DFT results

At the r2SCAN+rVV10 level, dimethylbis(methylcyclopentadienyl)hafnium adsorbed on bare (111) face of platinum (1.07 nm² supercell) (remark: a lower, reacted state exists; its electronic state is in doubt) shows a closest approach of the molecule's Hf to any surface Pt atom of 2.84 Å, a closest approach of the molecule's C to any surface Pt atom of 2.09 Å, a maximum adsorption-induced Hf–C bond stretching in the molecule of 17 % and a q_Bader of the adsorbed molecule of 0.81 e.